First-principles data

[r2SCAN+rVV10] Ba2Sb (space group I4/mmm): pressure derivative of the highest mode frequency = 5.3 cm-1/GPa, Gruneisen parameter of the highest phonon mode = 1.20, minimum Grüneisen coefficient of vibrational modes with wavenumbers of at least 50 cm-1 = -0.4, K_0 = 26 GPa
[r2SCAN+rVV10] SrGa2Se2S2 (space group Cccm): pressure derivative of the highest mode frequency = 6.1 cm-1/GPa, Gruneisen parameter of the highest phonon mode = 0.61, minimum Grüneisen coefficient of vibrational modes with wavenumbers of at least 50 cm-1 = -0.6, K_0 = 38 GPa
[r2SCAN] BaAl4O7 (space group C2/c): pressure derivative of the highest mode frequency = 6.2 cm-1/GPa, Gruneisen parameter of the highest phonon mode = 0.69, minimum Grüneisen coefficient of vibrational modes with wavenumbers of at least 50 cm-1 = -1.5, K_0 = 107 GPa
[r2SCAN+rVV10] Al2SnTe (space group I-42d): pressure derivative of the highest mode frequency = 6.8 cm-1/GPa, Gruneisen parameter of the highest phonon mode = 0.96, minimum Grüneisen coefficient of vibrational modes with wavenumbers of at least 50 cm-1 = -2.1, K_0 = 48 GPa
[r2SCAN] BaPtGe (space group P213): pressure derivative of the highest mode frequency = 6.2 cm-1/GPa, Gruneisen parameter of the highest phonon mode = 1.95, minimum Grüneisen coefficient of vibrational modes with wavenumbers of at least 50 cm-1 = -0.3, K_0 = 73 GPa
[r2SCAN+U+rVV10] VO(OH)2 (space group C2/c): pressure derivative of the highest mode frequency = -48.4 cm-1/GPa, Gruneisen parameter of the highest phonon mode = -1.21, minimum Grüneisen coefficient of vibrational modes with wavenumbers of at least 50 cm-1 = -1.71, K_0 = 77 GPa
[r2SCAN] ordered Sr0.5Ca0.5SO4 (space group P-3m1): pressure derivative of the highest mode frequency = 4.0 cm-1/GPa, Gruneisen parameter of the highest phonon mode = 0.21, minimum Grüneisen coefficient of vibrational modes with wavenumbers of at least 50 cm-1 = -18.4, K_0 = 63 GPa
[r2SCAN] EuHgSn (space group P63mc): pressure derivative of the highest mode frequency = 4.8 cm-1/GPa, Gruneisen parameter of the highest phonon mode = 1.70, minimum Grüneisen coefficient of vibrational modes with wavenumbers of at least 50 cm-1 = 1.5, K_0 = 45 GPa
[r2SCAN] LaAsS (space group Pnma): pressure derivative of the highest mode frequency = 3.2 cm-1/GPa, Gruneisen parameter of the highest phonon mode = 0.93, minimum Grüneisen coefficient of vibrational modes with wavenumbers of at least 50 cm-1 = 0.14, K_0 = 76 GPa
[r2SCAN] V3Fe (space group Pm-3n): pressure derivative of the highest mode frequency = 2.5 cm-1/GPa, Gruneisen parameter of the highest phonon mode = 1.28, minimum Grüneisen coefficient of vibrational modes with wavenumbers of at least 50 cm-1 = 1.0, K_0 = 182 GPa
[r2SCAN] Ni2ZrSb (space group P63/mmc): pressure derivative of the highest mode frequency = 3.1 cm-1/GPa, Gruneisen parameter of the highest phonon mode = 2.07, minimum Grüneisen coefficient of vibrational modes with wavenumbers of at least 50 cm-1 = 1.3, K_0 = 156 GPa
[r2SCAN] In3GaP4 (space group P-43m): pressure derivative of the highest mode frequency = 5.4 cm-1/GPa, Gruneisen parameter of the highest phonon mode = 1.16, minimum Grüneisen coefficient of vibrational modes with wavenumbers of at least 50 cm-1 = -1.2, K_0 = 72 GPa